Computed values

diamond-cubic Ge (space group Fd-3m), Cr on Ge's site, at the measured lattice, charge -1, spin 3/2, about C3v symmetry by HSE06 (remark: may be spin-contaminated; sensitive to the k-mesh) -> net spin on all the Cr atoms 3.73 electrons, net spin on all the Ge atoms -0.72 electrons